First-principles data

MGGAC gives Cd substituting for Ga (4-fold site) in Sc3RuCoGa4 [P3] (1 in 12) a density of states within about 0.4 eV of the Fermi level of 0.527 states/eV per atom.
LDA gives the Vac_N× defect (site 3 of 4) in vanadium tungsten nitride V₃W₃N₄ [P4mm] (supercell size: 40 atoms) a density of states within about 0.4 eV of the Fermi level of 0.519 states/eV per atom.
AM05 predicts that the Au_Cu defect (4-fold site) in calcium magnesium copper arsenide Ca₂MgCu₃As₄ [P4̄m2] (1-in-12 replacement) has a density of states within about 0.4 eV of the Fermi level of 0.155 states/eV per atom.
r²SCAN+SOC predicts that the V_Al× defect (next to 3 Cu and 3 Pt) in Pt-Ni-Cu-Al compound Pt₂NiCuAl₆ [P3m1] (supercell size: 30 atoms) has a density of states within about 0.4 eV of the Fermi level of 0.230 states/eV per atom.
SCAN predicts that the yttrium palladium phosphide Y₂Pd₆P₃ [P31m] has a density of states within about 0.4 eV of the Fermi level of 0.406 states/eV per atom.
optB88-vdW gives the V_Co× defect in chromium cobalt boride Cr₂CoB₂ [P4/mbm] (supercell size: 40 atoms) a density of states within about 0.4 eV of the Fermi level of 1.006 states/eV per atom, a spin polarisation near the Fermi level of -15.03 %, a net spin moment of the cell of 6.516 μB and a largest spin moment on one atom of 0.577 μB.
MS-PBEl gives the V_Zn× defect in Ba-Ag-Zn-Al compound Ba₂Ag₃ZnAl₄ [P4̄m2] (supercell size: 40 atoms) a density of states within about 0.4 eV of the Fermi level of 0.611 states/eV per atom.
r²SCAN+SOC gives the Sb_Ge defect (9-fold site) in strontium germanide Sr₅Ge₃ [I4/mcm] (1-in-12 replacement) a density of states within about 0.4 eV of the Fermi level of 0.334 states/eV per atom.